Calculated properties

| compound | symmetry | system | functional | remark | result |
|---|---|---|---|---|---|
| clean rutile SnO$_2$(110) surface after O → 2 Cl exchange at 2.3 O sites per nm² | - | surface unit cell of 1.29 nm² | r2SCAN+rVV10 | sensitive to the slab's thickness | mean Bader charge before the modification (surface Sn bonded to 1 Cl of the added atoms) 2.55 e; mean Bader charge after the modification (surface Sn bonded to 1 Cl of the added atoms) 2.53 e; mean length of the intact back bonds to O before the modification (surface Sn bonded to 1 Cl of the added atoms) 2.081 Å; mean length of the intact back bonds to O after the modification (surface Sn bonded to 1 Cl of the added atoms) 2.068 Å |
| the reaction CNH2* → CNH* + H* on Cu(111) | - | - | RPBE//rev-vdW-DF2 | not checked against measurements | reaction energy (each species adsorbed separately) 0.10 eV |
| isolated slab with 6 metal-atom layers built from bulk ferroelectric Pca21 ZrO$_2$ in the (001) orientation | - | polar axis c, with 1 × (O²⁻ added on the positive face and O²⁻ taken off on the negative face) per 27 Å² cell, faces named by its polarization as cut | HSE06 on r2SCAN+rVV10 geometries | not checked against measurements | energy of the crystal that it was cut from relative to the bulk monoclinic (P21/c) phase 62.7 meV per cation |
| amorphous In-Ga-Zn-O (In:Ga:Zn = 1:3:6) | - | Zn atom (bonded to 4 O; 3.62 Å from the defect) at interstitial H (charge +1; as a hydroxyl; nearest metals Ga at 2.4 Å, Zn at 2.4 Å, Ga at 2.6 Å, In at 2.9 Å and Ga at 3.1 Å) | HSE06 on r2SCAN geometries | such values missed their lab check; a learned potential made the glass | quadrupole coupling C_Q of ⁶⁷Zn 29.8 MHz |
| bare Mo(110) | - | reaction Mo(NtBu)2(NMe2)2 → Mo(NtBu)(NMe2)2* + NtBu* (Mo(NtBu)2(NMe2)2 = bis(tert-butylimido)bis(dimethylamido)molybdenum) at a full inhibitor layer of pyridine (bound by pyridine → C5H4N* + ½ H2; 4.6 per nm²), 1.54 nm² cell, gas at 10 Pa | transition-state theory on optB88-vdW//r2SCAN+rVV10 | not checked against measurements; from a constrained structure, not a true saddle; the inhibitors move aside, over an unknown barrier; with estimated vibrations | log10 of the rate constant of the reaction from the adsorbed state in s⁻¹ (250 °C) -75.0 |
| amorphous SiO$_2$ surface bearing 4.1 OH groups per nm² | - | reaction O-[C6H15Si]* + MoO2Cl2 → O-MoOCl2(O[C6H15Si])* at a full inhibitor layer of butyl(dimethylamino)dimethylsilane (bound by SiMe2(nBu)(NMe2) + H* → SiC6H15* + C2H7N; 2.1 per nm²), 1.45 nm² surface unit cell, gas-phase pressure of 10 Pa | transition-state theory on rev-vdW-DF2//r2SCAN+rVV10 | not checked against measurements; one patch of a glass that a learned potential made; the product can fall back, so it assumes a further step that takes 1 s; the slab has a lower form; with estimated vibrations | log10 of the net rate per site in s⁻¹, ignoring competing reactions (250 °C) -14.9; log10 of the net rate per site in s⁻¹, ignoring competing reactions (400 °C) -11.7; log10 of the net rate per site in s⁻¹, ignoring competing reactions (550 °C) -11.1 |
| cleavage of free SnH2(OH)2⁺ into SnH(OH)2 and H with the charge retained on the H fragment | - | - | ωB97M-V//ωB97X-D3(BJ) | not checked against measurements | dissociation energy at 0 K 6.38 eV |
| CoSi$_2$(111) (bare, Si-Co-Si termination) | - | O atom (in C4CoO4; bonded to C; O-C 1.18 Å) of reacted Co2(CO)8 (split into 2 × C4CoO4 (on Co and Si)), at a coverage of 0.91/nm² | r2SCAN ΔSCF on r2SCAN+rVV10 geometries | not checked against measurements; other products may be lower | core-level O 1s binding-energy shift (relative to O bonded to C in gaseous Co2(CO)8, the mean over its unlike such atoms, after adding the adsorbate-free surface's work function) -3.49 eV; initial-state part of the O 1s shift (relative to O bonded to C in gaseous Co2(CO)8, the mean over its unlike such atoms, after adding the adsorbate-free surface's work function) -0.93 eV; final-state (screening) part of the O 1s shift (relative to O bonded to C in gaseous Co2(CO)8, the mean over its unlike such atoms, after adding the adsorbate-free surface's work function) -2.56 eV |
| SnO$_2$:Cl (P42/mnm, 1.56% of O sites, [Cl] = 8.6×10²⁰ cm⁻³) | - | periodic dopants (q = 0, site sym. mm2), undoped r2SCAN cell, w/o SOC | TASK on r2SCAN geometries | the same calculation in HSE06 missed its lab check; another form is close in energy, and other methods may prefer it | computed change in the band gap (undoped host with as many electrons in jellium) -0.013 eV; rise of the absorption edge (undoped host with as many electrons in jellium) 1.193 eV; optical effective mass (undoped host with as many electrons in jellium) 0.387 m_e; unscreened plasma energy (undoped host with as many electrons in jellium) 1.75 eV |
| reaction Si(CH3)2(N(C(CH3)(NCH3))(CH3))* → Si(CH3)(N(C(CH3)(NCH3))(CH3))* + CH3* on Ru(0001) | - | - | RPBE//rev-vdW-DF2 | not checked against measurements | reaction energy (each species adsorbed separately) -0.42 eV |
| isolated system of one neutral boron atom and one neutral bismuth atom | - | lowest of the calculated electronic states | scalar-relativistic r2SCAN | - | highest occupied orbital energy (1.1 Å apart) -7.25 eV; highest occupied orbital energy (1.2 Å apart) -7.12 eV; highest occupied orbital energy (1.3 Å apart) -6.92 eV; highest occupied orbital energy (1.4 Å apart) -6.68 eV; highest occupied orbital energy (1.5 Å apart) -6.45 eV; highest occupied orbital energy (1.6 Å apart) -6.23 eV |
| polar o-Hf$_{0.5}$Zr$_{0.5}$O$_2$ with 6.25% of the cations replaced by Gd and 1.56% of the O sites left vacant as compensation | - | (111) film with ε$_{xx}$ = ε$_{yy}$ = -2% in the film plane, one quasirandom Hf$_{15}$Zr$_{15}$Gd$_2$O$_{63}$ supercell, monodomain, index 1 for the long axis, index 3 for the polarization direction relative to fluorite | DFT (PBEsol) | not checked against measurements | elastic constant C11 393 GPa; elastic constant C22 381 GPa; elastic constant C33 371 GPa; elastic constant C23 134 GPa; elastic constant C13 138 GPa; elastic constant C12 171 GPa |
| t-phase HfO$_2$ (P42/nmc) with 3.12% Ni (cation-site basis) and 1.56% compensating O vacancies (O-site basis) | - | zero external stress, random alloy modelled by one Hf$_{31}$NiO$_{63}$ SQS | HSE06 on r2SCAN+rVV10 geometries | not checked against measurements; the tetragonal cell is distorted, and is tetragonal only on average | highest filled level relative to the polar Pca21 phase's (aligned at the anions) 0.08 eV; lowest empty level relative to the polar Pca21 phase's (aligned at the anions) 0.65 eV |
| GaP | - | native Ga interstitial (Ga$_\text{i}$), charge 0, spin 1/2, about Cs symmetry, nucleus: Ga with 3 P at 2.30 to 2.43 Å and 1 Ga at 2.67 Å, part of the defect and with the most spin | hybrid DFT (HSE06) | this charge is never the stable one; the state is in doubt; the isotropic part lacks core polarization | principal ⁶⁹Ga hyperfine value (smallest in size) 1678 MHz; principal ⁶⁹Ga hyperfine value (middle in size) 1681 MHz; principal ⁶⁹Ga hyperfine value (largest in size) 1920 MHz |
| two-HF pathway for Si–O cleavage in the Si(OH)$_3$-OSi(OH)$_3$ model of SiO$_2$ in aqueous solution | - | with 3 extra water molecules treated explicitly, 1 mol L⁻¹ preassembled etchant, via an associative pathway | r2SCAN-D4/SMD//B3LYP-D4 | this method missed its lab check | Gibbs energy of the reactant complex relative to the separated reactants (25 °C) 7.9 kJ/mol; Gibbs energy of the first transition state relative to the separated reactants (Si-F forms, 25 °C) 42.7 kJ/mol; Gibbs energy of the intermediate relative to the separated reactants (adduct, 25 °C) 24.9 kJ/mol; Gibbs energy of the second transition state relative to the separated reactants (Si-O breaks and 2 H transfers, 25 °C) 34.9 kJ/mol; Gibbs energy of the product complex relative to the separated reactants (25 °C) -0.1 kJ/mol |
| Σ59 (3 3 10)[1-10] symmetric tilt grain boundary in bcc W | - | - | LAK + Landauer transport | the same calculation in r2SCAN missed its lab check | specific resistance 1.64 fΩ m²; mean electron reflection probability 55.5 %; Landauer conductance per area 0.3376 ×10¹⁵ S/m² |
| aqueous Sn(OH)$_3$-OSn(OH)$_3$ + Cl⁻ reaction (Sn–O cleavage, SnO$_2$ cluster model) | - | pathway with the entering group first bound to the metal, at 1 M etchant with 3 more explicit waters | ωB97M-V/SMD//B3LYP-D4 | this method missed its lab check; includes the metal's uptake of water; the metal may hold too few waters; forms with a further bridge, which can be much lower, were left out | Gibbs energy of the reactant complex relative to the separated reactants (25 °C) -82.3 kJ/mol; Gibbs energy of the first transition state relative to the separated reactants (Sn-Cl forms, 25 °C) -60.1 kJ/mol; Gibbs energy of the intermediate relative to the separated reactants (with the bond whole and a new group other than water on the metal, 25 °C) -112.1 kJ/mol; Gibbs energy of the second transition state relative to the separated reactants (Sn-O breaks, 25 °C) -65.8 kJ/mol; Gibbs energy of the product complex relative to the separated reactants (25 °C) -71.6 kJ/mol |
| amorphous In$_2$O$_3$ (a-In$_2$O$_3$) | - | O atom (bonded to 4 In; 2.91 Å from the defect) at an O vacancy (charge +2; the missing O was bonded to 4 In; nearest metals In at 1.9 Å, In at 2.3 Å, In at 2.6 Å, In at 2.8 Å and In at 3.0 Å) | HSE06 on r2SCAN geometries | such values missed their lab check; a learned potential made the glass | quadrupole coupling C_Q of ¹⁷O 1.40 MHz |
| tetragonal (P42/nmc) ZrO$_2$ with Ce on 12.5% of the cation sites, the dopants occupying adjacent cation planes in turn, normal to the c axis of the polar phase | - | σ = 0, Zr$_{28}$Ce$_4$O$_{64}$ supercell | DFT-LDA | the same calculation in r2SCAN+rVV10 missed its lab check | mean static permittivity (at fixed strain) 38.5; lowest principal static permittivity (at fixed strain) 23.4; middle principal static permittivity (at fixed strain) 42.3; highest principal static permittivity (at fixed strain) 49.8 |
| diamond cubic Si | Fd-3m | B on Si's site next to interstitial Ni, net spin 1 μB at charge 0 and 0 μB at charge -1 | DFT (r2SCAN) | the carrier changes its orbital on the way; one vibration describes it poorly; from an extrapolated curve; such barriers missed their lab check, and real ones can be far lower | Marcus capture barrier (hole capture at charge -1) 0.00 eV |
| the aqueous reaction H2O2 + Zr(OH)3(OZrF3) → ZrF3(OOH) + Zr(OH)4 | - | undissociated molecules at 1 mol/L in pure water, no explicit solvent | PBE0-D3(BJ)/SMD//B3LYP-D4 | checked against only a few measurements | Gibbs energy of reaction at 25 °C 12.4 kJ/mol |
| HCN(ads) on Mo$_3$Si(110) with Si termination | - | - | detailed balance with unit sticking on rev-vdW-DF2 | this method missed its lab check on binding energies | log10 of the desorption rate constant in s⁻¹ (200 °C) 1.4; log10 of the desorption rate constant in s⁻¹ (300 °C) 4.2; log10 of the desorption rate constant in s⁻¹ (400 °C) 6.1 |
| amorphous Al2O3 between TiN(001) electrodes with 5.2 more O per nm² | - | Ti atom (bonded to 6 O at 1.89 to 2.21 Å and 1 N at 2.16 Å; bonded to the added O; 2.0 Å into the amorphous Al2O3 from the electrode's outer plane) at interstitial O (2.1 Å into the amorphous Al2O3 from the electrode's outer plane) in a stack | LAK ΔSCF on r2SCAN geometries | atoms' shifts narrowly missed their lab check; one small model of the interface; the stack has a lower, rebuilt form; includes a wider rearrangement of the stack; atoms move off their sites; a final state screened by an electron from the metal, up to 1 eV under the poorly screened one | core-level Ti 2p3/2 binding energy (from the Fermi level, calibrated to one measured line) 456.57 eV; core-level Ti 2p binding-energy shift (relative to the mean line inside the electrode without the defect) 1.65 eV |
| amorphous In-Ga-Zn-O (In:Ga:Zn = 1:3:2) | - | O atom (neighbours Zn at 1.93 Å (which has 4 O), In at 2.10 Å (5 O), In at 2.20 Å (6 O); 2.71 Å from the defect) at an O vacancy (charge +1; the missing O was bonded to 1 In, 1 Ga and 1 Zn; nearest metals In at 2.3 Å, Zn at 2.3 Å, Ga at 2.6 Å, Zn at 3.2 Å and Ga at 3.6 Å) | DFT (r2SCAN) | not checked against measurements; a learned potential made the glass; it may ionize in a larger cell; this form is never the stable one in HSE06 | isotropic ¹⁷O hyperfine coupling -60.0 MHz; principal ¹⁷O hyperfine value (smallest in size) -49.4 MHz; principal ¹⁷O hyperfine value (middle in size) -49.8 MHz; principal ¹⁷O hyperfine value (largest in size) -80.8 MHz |
| gas-phase dissociative ionization e⁻ + Ir(iPr-amd)(CO) → Ir(CO)⁺ + iPr-amd + 2 e⁻ | - | iPr-amd: N,N'-diisopropylacetamidinato | PBE0-D3(BJ)//ωB97X-D3(BJ) | not checked against measurements | thermochemical threshold energy at 0 K 12.22 eV |
| amorphous Ga-Zn-O with Ga:Zn = 1:5 | - | H atom (neighbours Zn at 1.67 Å (which has 3 O), Zn at 1.68 Å (3 O); nearest O at 2.89 and 2.90 Å) at an O vacancy holding one H (charge +1; as H on metal; the missing O was bonded to 4 Zn; nearest metals Zn at 1.7 Å, Zn at 2.1 Å, Zn at 2.8 Å, Zn at 3.2 Å and Zn at 3.6 Å) | DFT (r2SCAN) | such values missed their lab check, which had only other elements; a learned potential made the glass; includes a lasting rearrangement of the glass | quadrupole coupling C_Q of ²H 0.065 MHz; field-gradient asymmetry η 0.41 |
| gaseous CoF4 | - | name: cobalt tetrafluoride | ωB97M-V//ωB97X-D3(BJ) | - | change in the anion's energy on relaxing from the neutral's geometry -0.41 eV |
| amorphous In-Ga-Zn-O (In:Ga:Zn = 2:1:2) | - | Ga atom (bonded to 4 O; 3.41 Å from the defect) at an O vacancy holding one H (charge +1; as H on metal; the missing O was bonded to 3 In and 1 Ga; nearest metals Ga at 1.9 Å, In at 2.2 Å, In at 2.4 Å, In at 2.5 Å and Ga at 3.4 Å) | LAK on r2SCAN geometries | such values missed their lab check; a learned potential made the glass | quadrupole coupling C_Q of ⁷¹Ga -22.1 MHz |
| clean TiN(100) | - | surface N atom (bonded to 5 Ti, and to C of the adsorbate; 0.4 Å above the adsorbate-free surface's top heavy atom) beside intact adsorbed tBuCOOH, at a coverage of 0.86/nm² | r2SCAN ΔSCF on r2SCAN+rVV10 geometries | its lab check passed, but had no case like this; at best metastable, as a reacted form is lower | core-level N 1s binding energy (from the Fermi level, calibrated to one measured line) 397.44 eV; core-level N 1s binding-energy shift (relative to the substrate's own line) 0.23 eV; initial-state part of the N 1s shift (relative to the substrate's own line) -0.06 eV; final-state (screening) part of the N 1s shift (relative to the substrate's own line) 0.29 eV |
| adsorbed SiCl$_3$ on the silicon-terminated (210) surface of HfSi (indexed with b < c < a) | - | - | optB88-vdW//rev-vdW-DF2 | the same calculation in rev-vdW-DF2 missed its lab check | formation energy (against HCl(g), SiH4(g) and H2(g)) -4.38 eV |
| Cr adatom on free-standing monolayer h-BN | - | - | hybrid DFT (HSE06) | not checked against measurements | binding energy of the free neutral atom to the sheet (positive if bound) 0.01 eV |
| amorphous InGaZnO$_4$ quenched at 270 K/ps | - | O atom (bonded to 2 In and 2 Zn; to 2 In and 1 Zn without the defect; 3.08 Å from the defect) at interstitial H (charge +1; as a hydroxyl; nearest metals Zn at 2.4 Å, Zn at 2.6 Å, In at 2.7 Å, Ga at 3.0 Å and In at 3.0 Å) | LAK on r2SCAN geometries | such values missed their lab check; a learned potential made the glass; includes a lasting rearrangement of the glass | quadrupole coupling C_Q of ¹⁷O 3.90 MHz |